First-principles data

ordered Cd0.25Zn0.75O (space group #6) by r²SCAN => formation energy -1.52 eV atom⁻¹
GaB5As6 (space group #8) by PBE => formation energy 0.05 eV atom⁻¹